Formula & Space group & Case & Functional & Remark & Effective E$_f$ of the defect in stoichiometric material at low T [eV] \\
\hline
hexagonal Zr$_4$Al$_3$ & P6/mmm & Zr vacancy (V$_{\mathrm{Zr}}$), Wyckoff position 2e (Zr) & r2SCAN + dilute-defect thermodynamics & not checked against measurements & 2.35 \\
LaSi2 & I41/amd & off-center La on Si's site & PBEsol + dilute-defect thermodynamics & not checked against measurements & 5.85 \\